formula, method, lg(k_fwd/s⁻¹) at 200 °C, lg(k_fwd/s⁻¹) at 300 °C, lg(k_fwd/s⁻¹) at 400 °C, "lg(k_rev/s⁻¹) at 300 °C, site-normalised, unit coverages"
the reaction CH3C(C)C* → CH3CC* + C* on Ru(0001), harmonic transition-state theory on RPBE//rev-vdW-DF2, 4.9, 6.4, 7.5, 3.6